Simulation summary

compound  system  theory  remark  result
clean (100) surface of silicon with buckled dimers in a p(2×2) arrangement  one impact of a neutral 5 eV Cl atom, perpendicular impact on a slab at 0 K, lateral offsets of 1.79 Å from an uppermost Si and 0.84 Å from Si lying 1.4 Å below the top, depth positive below the highest host atom  r2SCAN molecular dynamics  one trajectory, not a mean  depth z of the projectile 1.3 fs into the simulation -3.33 angstrom; depth z of the projectile 12.4 fs into the simulation -2.70 angstrom; depth z of the projectile 22.9 fs into the simulation -2.06 angstrom; depth z of the projectile 32.8 fs into the simulation -1.43 angstrom; depth z of the projectile 43.2 fs into the simulation -0.82 angstrom; depth z of the projectile 45 fs into the simulation -0.73 angstrom
uncovered W(110) substrate  one impact of a neutral 25 eV Cl atom, 0° off normal, aimed 0.1 Å from the uppermost W, initial line of flight 0.10 Å from top W and 1.48 Å from W at depth 2.1 Å, T_sub = 0 K, depth w.r.t. the uppermost host atom (+ below, − above)  r2SCAN molecular dynamics  one trajectory, not a mean  depth z of the projectile 0.7 fs into the simulation -3.56 angstrom; depth z of the projectile 5.9 fs into the simulation -2.93 angstrom; depth z of the projectile 11 fs into the simulation -2.30 angstrom; depth z of the projectile 16.3 fs into the simulation -1.67 angstrom; depth z of the projectile 20.4 fs into the simulation -1.39 angstrom; depth z of the projectile 27.4 fs into the simulation -1.74 angstrom